Computed values

| compound | system | functional | remark | result |
|---|---|---|---|---|
| dissociation of adsorbed BH<sub>2</sub>OC(CH<sub>3</sub>)(CHC(CH<sub>3</sub>)(O)) into acac* and BH<sub>2</sub>* on Ir(211) | acac: acetylacetonate | RPBE//rev-vdW-DF2 | not checked against measurements; a bond is so stretched that an adsorbate may be little more than its pieces | reaction energy (each species adsorbed separately) -0.22 eV |
| the reaction cyclo[CH2CH2CH2CH2CH2CH2]* → cyclo[CH2CH2CH2CH2CH2CH]* + H* on Mo(111) | - | rev-vdW-DF2 | not checked against measurements | reaction energy (each species adsorbed separately) -0.30 eV |
| surface reaction Al(CH<sub>3</sub>CH(CH<sub>2</sub>)CH<sub>3</sub>)3I(ads) → Al(CH<sub>3</sub>CH(CH<sub>2</sub>)CH<sub>3</sub>)3(ads) + I(ads) on Al<sub>3</sub>Ti(110) with Al termination | - | RPBE//rev-vdW-DF2 | this method puts whole depositions too far uphill | reaction energy (each species adsorbed separately) 0.19 eV |
| surface reaction SiH<sub>3</sub>SiH<sub>2</sub>SiH<sub>2</sub>(ad) → SiH<sub>3</sub>SiH<sub>2</sub>(ad) + SiH<sub>2</sub>(ad) on Si-terminated TiSi<sub>2</sub>(021) (C49 phase, axis order a < c < b) | - | r2SCAN+rVV10//rev-vdW-DF2 | not checked against measurements | reaction energy (each species adsorbed separately) -0.56 eV |
| surface reaction Al(CH<sub>3</sub>)<sub>3</sub>(a) → Al(CH<sub>3</sub>)<sub>2</sub>(a) + CH<sub>3</sub>(a) on Al-terminated θ-CuAl<sub>2</sub>(001) prefunctionalized with 2.2 acac groups/nm² | 1.83 nm² cell, acac: acetylacetonate | RPBE//rev-vdW-DF2 | this method puts whole depositions too far uphill; the surface itself rearranges; the layer rearranges into a higher form than its reference, and a lower one may exist; the layer has a lower arrangement that the search missed | reaction energy (each species adsorbed separately) 0.64 eV |
| bond scission of adsorbed CF<sub>2</sub>C(O)O that gives CFC(O)O* and F* on ruthenium (0001) | - | rev-vdW-DF2 | not checked against measurements | reaction energy (each species adsorbed separately) -0.20 eV |
| dissociation of adsorbed HF into adsorbed F and H on the Al-terminated γ-TiAl(110) surface | - | RPBE//rev-vdW-DF2 | not checked against measurements | reaction energy (each species adsorbed separately) -1.44 eV |
| elementary step SiCl<sub>2</sub>F* → SiCl<sub>2</sub>* + F* at the Ni/Si-terminated (111) surface of NiSi | - | RPBE//rev-vdW-DF2 | not checked against measurements | reaction energy (each species adsorbed separately) -0.41 eV |
| amorphous TiO2 with 4.1 OH per nm² | reaction aniline → aniline* (which only swaps a proton with the surface), 1.46 nm² cell | HSE06-D3(BJ)//r2SCAN+rVV10 | not checked against measurements; one patch of a glass that a learned potential made; other bonds change too; the step only swaps a proton, and leaves the molecule whole | reaction energy (from the separated reactants to the adsorbed products) -1.25 eV |
| decomposition of adsorbed Al(CH<sub>3</sub>CH(CH<sub>2</sub>)CH<sub>3</sub>)(Me-amd) to adsorbed Al(Me-amd) and adsorbed CH<sub>3</sub>CH(CH<sub>2</sub>)CH<sub>3</sub> on the Al/Ni-terminated (110) surface of NiAl | Me-amd: N,N'-dimethylacetamidinate | r2SCAN+rVV10//rev-vdW-DF2 | this method puts whole depositions too far uphill | reaction energy (each species adsorbed separately) 0.56 eV |
| bond cleavage in CH<sub>3</sub>F* yielding CH<sub>3</sub>* + F* on ε-TaN(10-11) terminated by N atoms | - | optB88-vdW//rev-vdW-DF2 | not checked against measurements | reaction energy (each species adsorbed separately) -3.02 eV |
| H-terminated Si(001)-(2×1) | reaction H* + H* → H2(g) (recombinative desorption) at neighbouring atoms of two dimers in one row (Si-H and Si-H), lateral cell area of 2.36 nm² | HSE06-D3(BJ)//r2SCAN+rVV10 | not checked against measurements | reaction energy (to the separated products) 2.33 eV; reaction energy (to the adsorbed products, before desorption) 2.25 eV; desorption energy of the gaseous product 0.08 eV |
| the reaction RhCl3* → RhCl2* + Cl* on Si-terminated MnP-type RhSi(011) (axes b < a < c) | - | optB88-vdW//rev-vdW-DF2 | this method puts whole depositions too far uphill | reaction energy (each species adsorbed separately) -0.82 eV |
| formation of SiH<sub>2</sub>* and hfac* from SiH<sub>2</sub>OC(CF<sub>3</sub>)(CHC(CF<sub>3</sub>)(O))* on the (211) facet of Rh | hfac: hexafluoroacetylacetonate | optB88-vdW//rev-vdW-DF2 | not checked against measurements | reaction energy (each species adsorbed separately) -0.39 eV |
| surface decomposition of SiBr<sub>3</sub>* to SiBr<sub>2</sub>* + Br* on the Si termination of NbSi<sub>2</sub>(10-12) | - | r2SCAN+rVV10//rev-vdW-DF2 | not checked against measurements | reaction energy (each species adsorbed separately) -0.54 eV |
| the reaction Mo(HI)N* → MoN* + HI* on Mo/N-terminated β-Mo2N(001) | - | RPBE//rev-vdW-DF2 | this method puts whole depositions too far uphill | reaction energy (each species adsorbed separately) 0.43 eV |